DFT results

r2SCAN+rVV10 gives C$_{16}$H$_{20}$F$_{12}$O$_{4}$ (P$\bar{1}$, triclinic) an electron effective mass m* of 2.20 m0.

r2SCAN+rVV10 predicts that KMnScTe3 (Cmcm) has an electron effective mass m* of 1.60 m0.